Simulation summary

crystal; case; theory; remark; core-level Hf 4f7/2 binding-energy shift (relative to Hf bonded to 4 N in gaseous Hf(NMe2)4) [eV]
hydroxylated monoclinic HfO2(001), with 7.6 bridging OH per nm²; "Hf atom (in C8H25HfN4; bonded to 4 N, and to 2 O of the surface) of reacted Hf(NMe2)4 (turned into C8H25HfN4 (with H from the slab, on Hf and O)), coverage 0.95 per nm²"; PBEsol ΔSCF on r2SCAN+rVV10 geometries; "not checked against measurements; other products may be lower; less sure for a transition metal in a compound"; 0.80